Simulation summary

1. zincite (ZnO), ruthenium replacing zinc, charge +1, spin 5/2, about C3v symmetry, nucleus: Ru with 4 O at 2.04 to 2.05 Å, part of the defect and with the most spin: PBEsol on HSE06 geometries (remark: transition-metal guests' couplings missed their lab check; the orbital term is left out, and may be large) isotropic ¹⁰¹Ru hyperfine coupling a 48.5 MHz, axial ¹⁰¹Ru hyperfine coupling b (A∥ = a + 2b) -0.04 MHz
2. diamond cubic Si, interstitial ruthenium atom, charge 0, spin 1, about Td symmetry, nucleus: Ru with 10 Si at 2.43 to 2.74 Å, part of the defect and with the most spin: r2SCAN on HSE06 geometries (remark: transition-metal guests' couplings missed their lab check; the orbital term is left out, and may be large) isotropic ¹⁰¹Ru hyperfine coupling a 58.8 MHz, axial ¹⁰¹Ru hyperfine coupling b (A∥ = a + 2b) 0.00 MHz
3. baddeleyite-type HfO2, interstitial ruthenium atom, charge +2, spin 1, about Ci symmetry, nucleus: Ru with 4 O at 2.00 Å and 2 Hf at 2.56 to 2.57 Å, part of the defect and with the most spin: hybrid DFT (HSE06) (remark: transition-metal guests' couplings missed their lab check; the ground state is unsure; the orbital term is left out, and may be large) isotropic ¹⁰¹Ru hyperfine coupling a -40.4 MHz, axial ¹⁰¹Ru hyperfine coupling b (A∥ = a + 2b) 16.7 MHz